{"formula": "β-Si3N4", "case": "interstitial Rh (Rh_i), charge -3", "xc": "DFT-r2SCAN", "remark": "metastable, as the same atoms form a lower defect", "mean Bader charge per atom for 2 N atoms lying 2.9 Å from the defect center [e]": -2.29, "Bader charge of one Si atom 3.2 Å from the defect center [e]": 3.07, "mean Bader charge per atom for 2 N atoms lying 3.2 Å from the defect center [e]": -2.32, "Bader charge of one Si atom 3.3 Å from the defect center [e]": 3.07, "Bader charge of one N atom 4.1 Å from the defect center [e]": -2.28, "Bader charge of one N atom 5.1 Å from the defect center [e]": -2.31}